DFT results

| Compound | Space group | Functional | Calculated bandgap [eV] |
|---|---|---|---|
| Ba2HgMoO6 | I4/m | optB88-vdW | 1.83 |
| Ag$_5$PO$_4$F$_2$ | Amm2 | HSE | 1.57 |